LAK predicts that In3Ga5P4As4 (Cm) (remark: doubtful: it includes the strain energy of another functional's geometry) has a ΔE_mix vs. Pmc21 In₂PAs and Pmc21 Ga₂PAs of 31.01 meV/atom.
B3LYP gives ordered In₀.₆₂₅Ga₀.₃₇₅P₀.₅As₀.₅ (Cm, No. 8) (remark: doubtful: it includes the strain energy of another functional's geometry) a ΔE_mix vs. Pmc21 In₂PAs and Pmc21 Ga₂PAs of 23.00 meV/atom.